clean (110) surface of tungsten, reaction MoO2Cl2 → MoO2Cl* + Cl* at a full inhibitor layer of aniline (bound by aniline → C6H6N* + ½ H2; 2.0 per nm²), 1.48 nm² cell, gas at 10 Pa
functional: transition-state theory on optB88-vdW//r2SCAN+rVV10
remark: not checked against measurements; an unconfirmed saddle; the product can fall back, so it assumes a further step that takes 1 s; with estimated vibrations
log10 of the net rate per site in s⁻¹, ignoring competing reactions (250 °C): 3.6
log10 of the net rate per site in s⁻¹, ignoring competing reactions (400 °C): 2.8
log10 of the net rate per site in s⁻¹, ignoring competing reactions (550 °C): 2.3

bare Ru(0001), reaction [C2H3O2]* + Ru(tmm)(CO)3 → [C2H3O2]Ru(tmm)(CO)2* + CO (Ru(tmm)(CO)3 = tricarbonyl(trimethylenemethane)ruthenium) at a full inhibitor layer of acetic acid (bound by AcOH → C2H3O2* + ½ H2; 7.6 per nm²), 1.57 nm² cell, gas at 10 Pa
functional: transition-state theory on rev-vdW-DF2//r2SCAN+rVV10
remark: not checked against measurements; an unconfirmed saddle; with estimated vibrations
log10 of the net rate per site in s⁻¹, ignoring competing reactions (150 °C): -25.5
log10 of the net rate per site in s⁻¹, ignoring competing reactions (250 °C): -20.9
log10 of the net rate per site in s⁻¹, ignoring competing reactions (350 °C): -17.7

non-crystalline SiO₂ with 4.1 surface OH groups per square nanometer, reaction O-H* + Mo(cht)(CO)3 → O-Mo(CO)3(cht·H)* (Mo(cht)(CO)3 = tricarbonyl(cycloheptatriene)molybdenum) at a full inhibitor layer of butylphosphonic acid (bound by BuPO3H2 + OH* → PC4H10O3* + H2O; 3.4 per nm²), less one molecule per cell,, 1.45 nm² cell, gas at 10 Pa
functional: transition-state theory on optB88-vdW//r2SCAN+rVV10
remark: not checked against measurements; one patch of a glass that a learned potential made; the product can fall back, so it assumes a further step that takes 1 s; the slab has a lower form; with estimated vibrations
log10 of the net rate per site in s⁻¹, ignoring competing reactions (150 °C): -17.0
log10 of the net rate per site in s⁻¹, ignoring competing reactions (250 °C): -16.5
log10 of the net rate per site in s⁻¹, ignoring competing reactions (350 °C): -16.1

clean (110) surface of molybdenum, reaction [C5H4N]* + Mo(CO)6 → [C5H4N]Mo(CO)5* + CO at a full inhibitor layer of pyridine (bound by pyridine → C5H4N* + ½ H2; 4.6 per nm²), 1.54 nm² cell, gas at 10 Pa
functional: transition-state theory on optB88-vdW//r2SCAN+rVV10
remark: not checked against measurements; a higher saddle may lie on the way; from a constrained structure, not a true saddle; with estimated vibrations
log10 of the net rate per site in s⁻¹, ignoring competing reactions (150 °C): -40.2
log10 of the net rate per site in s⁻¹, ignoring competing reactions (250 °C): -33.2
log10 of the net rate per site in s⁻¹, ignoring competing reactions (350 °C): -28.4

non-crystalline HfO₂ with 6.7 surface OH groups per square nanometer, reaction O-H* + Hf(NMe2)4 → O-Hf(NMe2)3* + HNMe2 (Hf(NMe2)4 = tetrakis(dimethylamido)hafnium) at a full inhibitor layer of pyrrole (bound by pyrrole + OH* → C4H4N* + H2O; 3.3 per nm²), 1.19 nm² cell, gas at 10 Pa
functional: transition-state theory on HSE06-D3(BJ)//r2SCAN+rVV10
remark: not checked against measurements; an unconfirmed saddle; one patch of a glass that a learned potential made; with estimated vibrations
log10 of the net rate per site in s⁻¹, ignoring competing reactions (150 °C): -8.0
log10 of the net rate per site in s⁻¹, ignoring competing reactions (250 °C): -7.9
log10 of the net rate per site in s⁻¹, ignoring competing reactions (350 °C): -7.8

β-Si3N4(0001) with 6.0 OH and 6.0 NH per nm², carrying the product of Ru(dmbd)(CO)3 → Ru(dmbd)(CO)2* + CO, reaction Ru(dmbd)(CO)2* + H2 → Ru(dmbd)(CO)(H2)* + CO, 1.50 nm² cell, gas at 10 Pa
functional: transition-state theory on rev-vdW-DF2//r2SCAN+rVV10
remark: not checked against measurements; the adsorbed and transition states count from slightly different forms of the surface; the reference surface relaxed to a lower form; the slab has a lower form
log10 of the net rate per site in s⁻¹, ignoring competing reactions (150 °C): -16.4
log10 of the net rate per site in s⁻¹, ignoring competing reactions (250 °C): -12.7
log10 of the net rate per site in s⁻¹, ignoring competing reactions (350 °C): -10.1
log10 of the net rate per site in s⁻¹, ignoring competing reactions (450 °C): -8.3

non-crystalline Al₂O₃ with 7.2 surface OH groups per square nanometer, reaction O-H* + AlMe2(OiPr) → O-AlMe(OiPr)* + CH4 (AlMe2(OiPr) = isopropoxodimethylaluminium) at a full inhibitor layer of aniline (bound by aniline + OH* → C6H6N* + H2O; 4.5 per nm²), 1.11 nm² cell, gas at 10 Pa
functional: transition-state theory on optB88-vdW//r2SCAN+rVV10
remark: not checked against measurements; one patch of a glass that a learned potential made; the slab has a lower form; with estimated vibrations
log10 of the net rate per site in s⁻¹, ignoring competing reactions (150 °C): -13.7
log10 of the net rate per site in s⁻¹, ignoring competing reactions (250 °C): -12.1
log10 of the net rate per site in s⁻¹, ignoring competing reactions (350 °C): -11.0

non-crystalline TiO₂ with 4.1 surface OH groups per square nanometer, reaction [C5H5N]H* + HfCl4 → [C5H5N]HfCl3* + HCl at a full inhibitor layer of pyridine (bound by pyridine + H* → C5H6N*; 1.4 per nm²), 1.46 nm² cell, gas at 10 Pa
functional: transition-state theory on rev-vdW-DF2//r2SCAN+rVV10
remark: not checked against measurements; a lower path may exist; an unconfirmed saddle; one patch of a glass that a learned potential made; the reference layer relaxed to a lower form; with estimated vibrations
log10 of the net rate per site in s⁻¹, ignoring competing reactions (150 °C): -4.6
log10 of the net rate per site in s⁻¹, ignoring competing reactions (250 °C): -2.4
log10 of the net rate per site in s⁻¹, ignoring competing reactions (350 °C): -2.1

clean (111) surface of copper, reaction HfCpCl3 → HfCl3* + C5H5* (HfCpCl3 = trichloro(cyclopentadienyl)hafnium) at a full inhibitor layer of acetylacetone (enol) (bound by Hacac → C5H7O2* + ½ H2; 2.7 per nm²), 1.48 nm² cell, gas at 10 Pa
functional: transition-state theory on optB88-vdW//r2SCAN+rVV10
remark: not checked against measurements; from a constrained structure, not a true saddle; includes a rearrangement of the surface; the inhibitors move aside, over an unknown barrier; the product can fall back, so it assumes a further step that takes 1 s; with estimated vibrations
log10 of the net rate per site in s⁻¹, ignoring competing reactions (150 °C): -4.1
log10 of the net rate per site in s⁻¹, ignoring competing reactions (250 °C): -3.6
log10 of the net rate per site in s⁻¹, ignoring competing reactions (350 °C): -4.2

hydroxylated m-ZrO₂(1̄11) surface (4.5 bridging OH/nm²), reaction OH* + AcOH → OAc* + H2O (AcOH = acetic acid), 1.33 nm² cell, gas at 10 Pa
functional: transition-state theory on HSE06-D3(BJ)//r2SCAN+rVV10
remark: r2SCAN+rVV10 missed its lab check on sticking probabilities; an upper limit; includes a rearrangement of the surface; no saddle was found; the product isn't quite the equation's
log10 of the net rate per site in s⁻¹, ignoring competing reactions (150 °C): 4.5
log10 of the net rate per site in s⁻¹, ignoring competing reactions (250 °C): 4.5
log10 of the net rate per site in s⁻¹, ignoring competing reactions (350 °C): 4.4
log10 of the net rate per site in s⁻¹, ignoring competing reactions (450 °C): 4.4

Si(100)-(2×1), with one H on each dimer atom, reaction Si-H* + MoO2Cl2 → Si-Cl* + MoHO2Cl at a full inhibitor layer of butylphosphonic acid (bound by BuPO3H2 + H* → PC4H10O3* + H2; 5.1 per nm²), less one molecule per cell,, 1.18 nm² cell, gas at 10 Pa
functional: transition-state theory on rev-vdW-DF2//r2SCAN+rVV10
remark: not checked against measurements; from a constrained structure, not a true saddle; with estimated vibrations
log10 of the net rate per site in s⁻¹, ignoring competing reactions (250 °C): -9.5
log10 of the net rate per site in s⁻¹, ignoring competing reactions (400 °C): -7.5
log10 of the net rate per site in s⁻¹, ignoring competing reactions (550 °C): -6.1

non-crystalline Ta₂O₅ with 4.7 surface OH groups per square nanometer, reaction C4H9S* + H2O → BuSH + OH* at a full inhibitor layer of butanethiol (bound by BuSH + OH* → C4H9S* + H2O; 3.1 per nm²), 1.27 nm² cell, gas at 10 Pa
functional: transition-state theory on ωB97M-V//r2SCAN+rVV10
remark: r2SCAN+rVV10 missed its lab check on layers' densities and losses; one patch of a glass that a learned potential made; the slab has a lower form
log10 of the net rate per site in s⁻¹, ignoring competing reactions (150 °C): 3.5
log10 of the net rate per site in s⁻¹, ignoring competing reactions (250 °C): 3.0
log10 of the net rate per site in s⁻¹, ignoring competing reactions (350 °C): 2.6
log10 of the net rate per site in s⁻¹, ignoring competing reactions (450 °C): 2.4

pristine TiN(100), reaction HfCp(NMe2)3 → Hf(C5H5)(NMe2)2* + NMe2* (HfCp(NMe2)3 = (cyclopentadienyl)tris(dimethylamido)hafnium), 1.16 nm² cell, gas at 10 Pa
functional: transition-state theory on r2SCAN+rVV10
remark: this method missed its lab check on sticking probabilities; a higher saddle may lie on the way; crowded by its periodic images; the product can fall back, so it assumes a further step that takes 1 s
log10 of the net rate per site in s⁻¹, ignoring competing reactions (150 °C): 2.2
log10 of the net rate per site in s⁻¹, ignoring competing reactions (250 °C): 2.0
log10 of the net rate per site in s⁻¹, ignoring competing reactions (350 °C): -1.2
log10 of the net rate per site in s⁻¹, ignoring competing reactions (450 °C): -3.7

clean (0001) surface of cobalt, reaction MoO2Cl2 → MoO2Cl* + Cl* at a full inhibitor layer of 3-hexyne (bound by hexyne → C6H9* + ½ H2; 3.4 per nm²), less one molecule per cell,, 1.47 nm² cell, gas at 10 Pa
functional: transition-state theory on rev-vdW-DF2//r2SCAN+rVV10
remark: not checked against measurements; from a constrained structure, not a true saddle; the product can fall back, so it assumes a further step that takes 1 s; the reference layer relaxed to a lower form; with estimated vibrations
log10 of the net rate per site in s⁻¹, ignoring competing reactions (250 °C): 0.5
log10 of the net rate per site in s⁻¹, ignoring competing reactions (400 °C): 0.4
log10 of the net rate per site in s⁻¹, ignoring competing reactions (550 °C): 0.1